crystal	symmetry	method	remark	highest zone-center phonon frequency [cm⁻¹]
Ir$_{3}$In$_{2}$Al	P4/mmm	PET-OMAD-S (machine-learned potential)	without LO-TO splitting	352
CdZn$_{4}$Se$_{4}$Te	Imm2	r²SCAN	without LO-TO splitting	228